[DFT-LDA] InAl3PAs3 (space group P3m1), Se on the P site (Se_P) (next to 3 Al and 1 In), 1 in every 6 substituted (remark: doubtful: it includes the strain energy of another functional's geometry): substitution energy = 0.51 eV
[r2SCAN meta-GGA] TaMoS3Se (space group Cm), Cl on the S site (Cl_S) (site 1 of 3), 1 in every 18 substituted (remark: doubtful: it includes the strain energy of another functional's geometry): substitution energy = -0.51 eV
[GGA-PBEsol] intermetallic NiAl3 (space group Pnma), Ga on the Ni site (Ga_Ni), 1 in every 8 substituted: substitution energy = 2.23 eV
[r2SCAN meta-GGA] SrRu2O6 (strontium ruthenium oxide) (space group P-31m), Os on the Ru site (Os_Ru), 1 in every 6 substituted (remark: doubtful: the cells may be in different spin or electronic states, so their differences needn't come from the stated change): substitution energy = -2.50 eV
[r2SCAN meta-GGA] intermetallic IrRhZnAl (space group F-43m), Pt on the Rh site (Pt_Rh), 1 in every 8 substituted (remark: doubtful): substitution energy = -0.21 eV
[GGA-PBEsol] Ti5Ge3 (titanium germanide) (space group P63/mcm), Mn on the Ge site (Mn_Ge), 1 in every 12 substituted: substitution energy = 2.25 eV
[PET-OMat-S (machine-learned potential)] D019 MoIr3, Zn on the Ir site (Zn_Ir), 1 in every 18 substituted: substitution energy = 0.92 eV
[SevenNet-l3i5 (machine-learned potential)] Pb8SSe3Te4 (space group R-3m), Cl on the Se site (Cl_Se), 1 in every 6 substituted: substitution energy = -0.57 eV
[HSE06 hybrid DFT] intermetallic TiAu3Zn2 (space group P4/mmm), Li on the Zn site (Li_Zn), 1 in every 8 substituted (remark: doubtful: it includes the strain energy of another functional's geometry): substitution energy = -0.58 eV
[PET-OMat-S (machine-learned potential)] Zr5Te6 (space group P-3m1), K substituting for Zr (site 1 of 4), 1 in 15: substitution energy = 1.80 eV
[PET-OMat-S (machine-learned potential)] Zr4NiGe (zirconium nickel germanide) (space group I422), As on the Ge site (As_Ge), 1 in every 4 substituted: substitution energy = -0.80 eV
[PET-OMat-S (machine-learned potential)] MgSc2Si2 (space group P4/mbm), Mn substituting for Sc, 1 in 12: substitution energy = 2.39 eV